First-principles data

- dissociation of MoO2Cl2* into MoO2Cl* and Cl* on the Si-terminated (112) surface of tetragonal MoSi2 precovered with 4.8 Cl atoms/nm², simulation cell of 1.24 nm² in the surface plane: harmonic transition-state theory on r²SCAN+rVV10//rev-vdW-DF2 (remark: the same calculation in rev-vdW-DF2 missed its lab check on clean surfaces' barriers; the surface itself rearranges; the layer rearranges into a higher form than its reference, and a lower one may exist; may be too fast, as any rise to the separated fragments isn't counted) log10 of the forward rate constant in s⁻¹ at 200 °C 12.7, log10 of the forward rate constant in s⁻¹ at 300 °C 12.7, log10 of the forward rate constant in s⁻¹ at 400 °C 12.7, log10 of the probability of reaction per impinging gas molecule at 300 °C, provided the layer does not block it 0.0
- first transition state in the aqueous oxidation of the Si-H bond of Si(GeH3)3-H (a cluster model of SiGe) by HO2⁻, 3 further explicit waters, etchant at 1 mol/L, multistep oxidation; at this point: Si-O forms: B3LYP-D4/C-PCM d(Si–H) for the bond to the leaving group 1.531 Å, magnitude of the unstable-mode frequency 81 cm^-1, r(Si–O, forming) 2.277 Å, angle of the bond being formed to the leaving-group bond 177 °
- hexagonal BN, carbon incorporated on the nitrogen sublattice next to carbon incorporated on the boron sublattice, C_2v-symmetric defect with net charge +1, using the measured cell parameters: RPBE mean C–N bond length (2 bonds, defect C atom nearest to N) 1.380 Å, bond length r(C–C) in the defect center 1.415 Å
- amorphous SiO2 surface with an OH density of 4.1 nm⁻², RuO4 adsorbed on a full inhibitor layer of CF3COOH (bound by CF3COOH + OH* → C2O2F3* + H2O; 3.4 per nm²), 1.45 nm² surface unit cell, gas-phase pressure of 10 Pa: transition-state theory on HSE06-D3(BJ)//r²SCAN+rVV10 (remark: not checked against measurements; one patch of a glass that a learned potential made; the slab has a lower form; with estimated vibrations) log10 θeq of the intact molecule at 250 °C, neglecting reactions -8.5
- polar orthorhombic (Pca21) Hf0.5Zr0.5O2 with Co on 6.25% of the cation sites and compensating vacancies on 3.12% of the O sites, stress-free, one quasi-random Hf15Zr15Co2O62 cell: HSE06 average clamped static dielectric constant 22.6, static relative permittivity εr along the long axis a at constant strain 19.6, ε22(0), electronic plus ionic, at fixed strain 23.6, static k value along the polar c axis at fixed strain 24.7
- C54 TiSi2(001) / 7 atomic planes of Ti-terminated rock-salt TiN(111) / C54 TiSi2(001) junction, lowest layer first, 2D unit cells matched 3:7:3, largest strain 3%, 18° then 18° between close-packed rows of neighboring crystals, shortest axis a, longest axis c: r2SCAN (remark: an idealized interface) net Bader charge per unit area on the bottom TiSi2 layer -4.8 e/nm², electrons lost per unit area by the TiN (Bader analysis, negative if gained) 9.7 e/nm², Bader net charge per unit area, upper TiSi2 -4.8 e/nm²
- two-atom system of uncharged Cr and Xe in free space, classical trajectories on the repulsive branch of the lowest potential curve found, at the stated c.m. energy: scalar-relativistic ωB97M-V (remark: not checked against measurements) momentum transfer cross-section σmt at a collision energy of 100 eV 4.78 Å², momentum transfer cross-section σmt at a collision energy of 300 eV 2.91 Å², momentum transfer cross-section σmt at a collision energy of 1000 eV 1.51 Å², momentum transfer cross-section σmt at a collision energy of 3000 eV 0.783 Å²
- amorphous indium gallium zinc oxide with an atomic ratio of In:Ga:Zn = 1:3:2, In atom (bonded to 5 O at 2.05 to 2.25 Å), defect-free quenched configuration #3: r²SCAN with semicore states (remark: such values missed their lab check, which had only other elements; a learned potential made the glass) C_Q(¹¹⁵In) -244 MHz
- O3 adsorbed on bare Ir(111), coverage 0.98 per nm², reacted: split into O2 (on Ir) and O (on Ir), 1 O-O bond opened: rev-vdW-DF2 (remark: the same calculation in r2SCAN+rVV10 missed its lab check; other products may be lower) reaction energy for chemisorption from the gas, with reaction at the surface (negative = exothermic) -4.56 eV
- FeSi-type RuSi (space group P213, No. 198), titanium in an interstitial position: DD-RSH-CAM (remark: the guest may have taken a host atom's site) shortest Ti–Si separation, defect charge +2 2.43 Å
- β-Si3N4, silicon vacancies, charge state -4, free-carrier scattering neglected, defect concentration 1 × 10²⁰ cm⁻³, T = 300 K, RTA: r²SCAN + T-matrix and Boltzmann transport (remark: this method missed its lab check on dopants that give free carriers; the defect's scattering is probably a little low; this method makes the pure crystal's conductivity far too high; a lower structure may have been missed; this charge state may not be the stable one) phonon frequency at 50% cumulative lattice thermal conductivity 2.7 THz, cutoff phonon mean free path for 50% accumulation of κ_lat 420 nm
- an O vacancy holding one H in amorphous InGaZnO4, charge +1, with H bonded to Ga at 1.90 Å, In at 1.97 Å, and 2.48 Å from the nearest O: r2SCAN (remark: a learned potential made the glass; this method's wavenumbers just missed their lab check) frequency of the highest harmonic H mode 1127 cm^-1, net charge on H by Bader partitioning -0.47 e
- amorphous oxide of In and Zn in the atomic ratio 1:1, In atom (bonded to 5 O; 2.76 Å from the defect) at interstitial H (charge -1; as H on metal; nearest metals In at 1.7 Å, In at 1.9 Å, In at 2.7 Å, In at 2.8 Å and In at 3.4 Å): r2SCAN (remark: not checked against measurements; a learned potential made the glass; usually not the lowest form at this charge; without the cell's charged background, about 0.2 eV higher per unit of positive charge; with the core hole its sign may differ) In 1s BE shift (initial state only) vs. mean In BE of the defect-free film 0.28 eV, In 1s binding energy shift without final-state effects, relative to the same atom in the absence of the defect -0.21 eV
- elementary step cyclo[CCHCH(O)CH2CH2CH]* + O* -> cyclo[CCCH2CH2CH(O)CH]* + OH* on the W(110) surface: rev-vdW-DF2 (remark: not checked against measurements) ΔE_rxn (species adsorbed separately) 0.37 eV
- 4H-SiC(0001) with H on all other sites, reaction C3H8(g) → CH(CH3)2* + H* (dissociative adsorption) at two neighbouring top atoms (bare Si and bare Si), 0.98 nm² slab cell: RPBE//r²SCAN+rVV10 (remark: r2SCAN+rVV10 missed its lab check on barriers; a higher saddle may lie on the way; a spin crossing wasn't calculated; its electronic state is in doubt) TS energy vs. separated reactants 1.39 eV
- the gas-phase dissociative ionization e⁻ + PH(OMe) → PH + OCH3⁺ (rearranged) + 2 e⁻: PBE0-D3(BJ)//ωB97X-D3(BJ) (remark: not checked against measurements) thermochemical onset at 0 K 10.57 eV
- Si-I, indium–vacancy pair, charge 0, spin 1/2, about C2h symmetry, nucleus: Si with 4 Si at 2.35 to 2.36 Å, 3.91 Å from the atom with the most spin, mean of 4 alike: DD-PBE0 on HSE06 geometries (remark: sensitive to the k-mesh; the isotropic part lacks core polarization) A_iso(²⁹Si) -8.47 MHz, anisotropic HF interaction constant b for ²⁹Si (defined by A∥ = a + 2b) -2.75 MHz
- SiH* on Mo(110), simulation cell of 1.12 nm² in the surface plane: rev-vdW-DF2 eΦ at an adsorbate coverage of 0.9 per nm² 4.88 eV, average Bader charge per adsorbate at a coverage of 0.9 nm⁻² -0.33 e, eΦ at an adsorbate coverage of 2.7 per nm² 4.90 eV, average Bader charge per adsorbate at a coverage of 2.7 nm⁻² -0.28 e, eΦ at an adsorbate coverage of 5.3 per nm² 4.76 eV, average Bader charge per adsorbate at a coverage of 5.3 nm⁻² -0.23 e
- gaseous Ir(Me-amd)(cod), name: (1,5-cyclooctadiene)(N,N'-dimethylacetamidinato)iridium: ωB97M-V//ωB97X-D3(BJ) (remark: more diffuse functions might bind the anion more; the ion is at best metastable) root-mean-square (RMS) radius of the orbital occupied by the extra electron in the geometry-optimized anion 2.8 Å
- Lu-doped anatase TiO2 with 1 Lu on the Ti sublattice and 1 H at interstitial sites per 8 f.u., lowest-energy configuration found, zero stress, space group Cm, ideal anatase axes with a ≤ b: PBEsol (remark: not checked against measurements; includes local shifts around the defects) average polar displacement of Ti along a 0.000 Å, mean Ti polar displacement ⟨ub⟩ 0.037 Å, mean Ti polar displacement ⟨uc⟩ 0.027 Å
- amorphous HfO2 surface with an OH density of 6.7 nm⁻², inhibitor layer of methoxytrimethylsilane (bound by SiMe3(OMe) + H* → SiC3H9* + CH4O), 0.8 molecules per nm² in a 1.19 nm² surface cell: r²SCAN+rVV10 (remark: one patch of a glass that a learned potential made) average length of the Si–O bonds anchoring the molecules to the surface 1.63 Å, average Bader partial charge of the largest surface-bound fragment of a molecule 0.83 e, change in the cell's dipole moment from the uninhibited surface (positive if its positive end points outward) -0.02 e Å
- zinc-blende InSb, zinc in an interstitial position: r²SCAN+rVV10 with HSE06 band edges + a hydrogenic model with r²SCAN's band mass (remark: an unsure finite-size correction; a lower state may be missing; spin-orbit coupling matters here, and is left out; this method missed its lab check) (2+/+) level relative to the valence band maximum 0.35 eV, (2+/+) level's depth below the conduction band minimum 0.01 eV, (+/0) level relative to the valence band maximum 0.36 eV, (+/0) level's depth below the conduction band minimum 0.00 eV
- Ru(0001) slab with an ordered (2×2) overlayer of O adatoms in threefold hcp positions (¼ monolayer), C atom (in C6H18HfN3; bonded to 3 H and N; one of 6 alike) of the adsorbed product of the step Hf(NMe2)4 → Hf(NMe2)3* + NMe2*, adsorbed at an areal density of 0.99/nm²: r²SCAN ΔSCF on r²SCAN+rVV10 geometries (remark: its lab check passed, but had no case like this; the product may have lower forms) C 1s BE (vs. EF, one-point calibration to experiment) 285.20 eV
- amorphous form of AlF3, reaction Al* + 3 F* + 3 H(Me2amd)(g) → Al vacancy + Al(Me2amd)3(g) + 3 HF(g) (Me2amd = N,N'-dimethylacetamidinate) at a top Al atom (originally bonded to 5 F), lateral cell area of 1.39 nm²: ωB97M-V//r²SCAN+rVV10 (remark: r2SCAN+rVV10 missed its lab check on which materials etch; one site of one small amorphous model) energy of the overall reaction per atom removed 5.14 eV
- wurtzite AlN (space group P63mc), Al on N's site, charge +1, spin 3/2, about C3v symmetry, nucleus: Al with 4 Al at 2.37 to 2.39 Å, part of the defect and with the most spin: HSE06 (remark: the isotropic part lacks core polarization) ²⁷Al isotropic hyperfine coupling constant 62.7 MHz, ²⁷Al anisotropic hyperfine constant b (A∥ = a + 2b) -0.64 MHz
- Al (space group Fm-3m, No. 225), Te substituting for Al at the unstable stacking fault for 1/6[11-2] slip on (111): r2SCAN (remark: not checked against measurements) E_seg at the site nearest the fault plane, negative for binding -0.254 eV, Δγ per 1% of sites (dilute random solution estimate) -14.8 mJ/m²
- hafnon (HfSiO4), germanium incorporated on the hafnium sublattice, charge 0, atom: O with 1 Si at 1.66 Å, 1 Ge at 1.92 Å and 1 Hf at 2.35 Å, 1.9 Å from the defect: r2SCAN QTAIM atomic charge of O in the ground state -1.45 e, change in O Bader charge relative to the perfect crystal 0.04 e
- zinc-blende Al0.75Sc0.25N co-doped with 8.33% Zn on the cation sublattice and 8.33% O on the anion sublattice, σ = 0, single SQS configuration, Al32Sc12Zn4N44O4: r²SCAN+rVV10 cell volume divided by the number of cation sites 22.82 Å^3
- Ta_6 on single-layer WSe2, lowest-energy structure found, unreacted with the surface: PBEsol (remark: the same calculation in r2SCAN+rVV10 missed its lab check; rests on an intact structure that is metastable against reacting with the surface) energy released per atom when isolated adatoms aggregate into the cluster (positive if exothermic) 3.77 eV, detachment energy of one atom to an isolated adatom 5.27 eV, energy cost of dividing into two surface-bound clusters with 4 and 2 atoms 6.83 eV
- dissociation step Al(CH3CH(CH2)CH3)2I(ad) → Al(CH3CH(CH2)CH3)2(ad) + I(ad) on the Al/Sc-terminated Al3Sc(111) slab: r²SCAN+rVV10//rev-vdW-DF2 (remark: this method puts whole depositions too far uphill; an adsorbate has partly split) ΔE_rxn (species adsorbed separately) -0.21 eV
- Hf atom dissolved interstitially in amorphous W2N, largest-void insertion with ionic relaxation, mean of the per-site values: r2SCAN (remark: a learned potential made the glass) atoms-in-molecules (AIM) charge on Hf at the saddle of the easiest diffusion jump 1.97 e, volume enclosed by the zero-flux surfaces around Hf at the lowest-barrier hop's saddle point 12.9 Å^3, m_Hf at the transition state (TS) of the lowest-barrier hop 0.0 Bohr magnetons, NN distance of Hf (saddle point, lowest-barrier hop) 2.04 Å
- W(001)/o-Hf0.5Zr0.5O2/W(001) heterostructure with excess O at an areal density of 6.0 nm⁻², O atom (bonded to 2 Zr at 2.00 to 2.20 Å and 1 W at 2.23 Å; 2.0 Å into the orthorhombic Hf0.5Zr0.5O2 from the electrode's outer plane that the polarization points towards) in a stack: PBEsol ΔSCF on r²SCAN geometries (remark: atoms' shifts narrowly missed their lab check; one small model of the interface; the stack has a lower, rebuilt form; the shift's zero is unsure by a few tenths of an eV) ΔBE(O 1s) vs. the o-Hf0.5Zr0.5O2 mean at 3–5.5 Å from the metal -0.52 eV, initial-state part of the O 1s shift (relative to the mean line 3 to 5.5 Å from the metal in the orthorhombic Hf0.5Zr0.5O2) 0.00 eV, final-state (screening) part of the O 1s shift (relative to the mean line 3 to 5.5 Å from the metal in the orthorhombic Hf0.5Zr0.5O2) -0.52 eV